Computed values

1. LuB2C(100) slab (space group Pbam), 13.3 Å thin film: DFT-PBEsol surface energy 2.9 J/m2
2. intermetallic PdNiZn5 (space group P4/mmm): DFT-HSE06 density of states within about 0.4 eV of the Fermi level 0.302 states/eV per atom